Computed values

Task: estimate the MACE-MPA-0 (machine-learned potential) result for CsLiIrCl$_6$ (P312).
Answer: heat of formation -1.25 eV/atom

Task: estimate the rev-vdW-DF2 result for Hf$_2$TaS$_2$Se$_4$ (P3m1).
Answer: density of states within about 0.2 eV of the Fermi energy 0.322 states/eV per atom

Task: estimate the DFT (LDA) result for HgMnTe$_2$ (P3m1) (in the HgZnTe$_2$ lattice).
Answer: density of states within about 0.2 eV of the Fermi energy 0.456 states/eV per atom, average electron speed at the Fermi level 2.547 10⁵ m/s, spin polarization near E$_F$ -47.49 % and largest local spin magnetic moment μ$_{spin}$ 3.858 Bohr magnetons

Task: estimate the DFT (PBEsol) result for Ti$_7$GaN$_2$ (Fm$\bar{3}$m).
Answer: heat of formation -0.96 eV/atom